Compound  Case  Theory  Remark  Result
the reaction Hf(MeCp)2(NH)* → Hf(MeCp)2* + NH* on Hf/N-terminated HfN(100)  -  optB88-vdW//rev-vdW-DF2  this method puts whole depositions too far uphill; an adsorbate's ring lies on the surface, and has nearly left its metal  reaction energy with each species adsorbed separately 1.68 eV
amorphous phase of As2Se3  reaction As-Se + HCl → As-Cl + H-Se of one molecule with one As-Se bond, at one 2.42 Å bond picked as typical, with the attacked As bonded to 3 Se, and the leaving Se to 2 As at an angle of 100° to the bond  rev-vdW-DF2 on r2SCAN+rVV10 geometries  the same calculation in r2SCAN+rVV10 missed its lab check on reaction energies; a learned potential made the glass  net reaction energy E_rxn (reference: molecule in vacuum and empty glass matrix, negative values favorable) 0.28 eV
amorphous Si3N4 with 4.3 NH2 and 4.3 NH per nm²  reaction NH2* + H2S → SH* + NH3 (surface group's replacement), 1.16 nm² cell  r2SCAN+rVV10  not checked against measurements; its edge-sharing tetrahedra may be unusually reactive; one patch of a glass that a learned potential made; the by-product is still bonded  pre-desorption reaction energy E_rxn (vs. separated reactants) 0.24 eV
the reaction HfBr3* → HfBr2* + Br* on Si-terminated HfSi(210) (axes b < c < a)  -  optB88-vdW//rev-vdW-DF2  this method puts whole depositions too far uphill  reaction energy with each species adsorbed separately 0.50 eV
reaction Al(MeCp)Cl2* → AlCl2* + (MeCp)* on Al-terminated D023-ZrAl3(110)  -  r2SCAN+rVV10//rev-vdW-DF2  this method puts whole depositions too far uphill  reaction energy with each species adsorbed separately 0.20 eV
loss of one H atom from adsorbed HCOOH to the Ru(0001) surface, leaving COOH* and H*, at a CO precoverage of 5.9 per nm²  1.02 nm² cell  rev-vdW-DF2  not checked against measurements  reaction energy with each species adsorbed separately -0.64 eV
reaction Al(CH3)2(Cp)* → Al(CH3)(Cp)* + CH3* on Al/Cu-terminated θ-CuAl2(101)  -  optB88-vdW//rev-vdW-DF2  this method puts whole depositions too far uphill  reaction energy with each species adsorbed separately -0.01 eV
CH2CHCH2O* → CH2CHCH2* + O* on Ni(111)  -  r2SCAN+rVV10//rev-vdW-DF2  not checked against measurements  reaction energy with each species adsorbed separately -0.59 eV
reaction Ta(NH3)Cp(CO)4* → TaCp(CO)4* + NH3* on N-terminated ε-TaN(10-11)  -  rev-vdW-DF2  this method puts whole depositions too far uphill  reaction energy with each species adsorbed separately -1.09 eV
hydroxylated bixbyite In2O3(111), with 3.4 bridging OH per nm²  reaction O-InMe2* + H2O2 → O-InMe(OMe)* + H2O (oxidant's insertion; following O-H* + InMe3 → O-InMe2* + CH4; the grafted In is bonded to one O and one OH of the surface), 1.78 nm² cell  RPBE//r2SCAN+rVV10  not checked against measurements; other bonds change too  energy of reaction between isolated reactants and isolated products -2.58 eV; pre-desorption reaction energy, from separated reactants to adsorbed products -3.02 eV; energy of desorption of the gaseous product 0.44 eV
the reaction cyclo[CH2CH2CH2CH2CH2]* → cyclo[CH2CH2CH2CH2CH]* + H* on Sc/Si-terminated ScSi(010) (axes c < a < b)  -  optB88-vdW//rev-vdW-DF2  not checked against measurements  reaction energy with each species adsorbed separately -0.15 eV
N2H4* → 2 NH2* step on Rh(211) bearing an adlayer of 9.4 NH/nm²  1.07 nm² cell  RPBE//rev-vdW-DF2  not checked against measurements  reaction energy with each species adsorbed separately -0.94 eV
SiF3N(CH3)2(ads) → N(CH3)2(ads) + SiF3(ads) on mixed-terminated (Co/Si) CoSi2(110)  -  optB88-vdW//rev-vdW-DF2  not checked against measurements  reaction energy with each species adsorbed separately -0.70 eV
InN(0001) with H background coverage around the reaction site  reaction NH2* + H* → NH3(g) (recombinative desorption) at two neighbouring top atoms (In-NH2 and In-H), H on three top atoms in four, 1.30 nm² cell  HSE06-D3(BJ)//r2SCAN+rVV10  not checked against measurements; a structure isn't fully relaxed; its electronic state is in doubt; the surface rearranged as it relaxed  reaction energy with products still adsorbed -0.10 eV; energy of desorption of the gaseous product 1.44 eV
amorphous phase of InGaZnO4  reaction Ga-O + CH3OH → Ga-OCH3 + H-O of one molecule with one Ga-O bond, at one 1.84 Å bond picked for a low transition state, with the attacked Ga bonded to 4 O, and the leaving O to 3 Ga at angles of 114° and 152° to the bond  PBE0-D3(BJ) on r2SCAN+rVV10 geometries  the same calculation in r2SCAN+rVV10 missed its lab check on reaction energies; a learned potential made the glass; other bonds change too; the search is unsure in glasses with a metal; the attacked bond doesn't fully break  net reaction energy E_rxn (reference: molecule in vacuum and empty glass matrix, negative values favorable) 0.65 eV
reaction Si2H6* + F* → SiH3SiH2* + HF* on Si-terminated IrSi(011) (axes b < a < c) precovered with 5.1 F per nm²  1.57 nm² cell  optB88-vdW//rev-vdW-DF2  not checked against measurements; an adsorbed state may be short-lived; it may split as it lands; the surface itself rearranges; the layer rearranges into a higher form than its reference, and a lower one may exist; a bond is so stretched that an adsorbate may be little more than its pieces  reaction energy with each species adsorbed separately -0.91 eV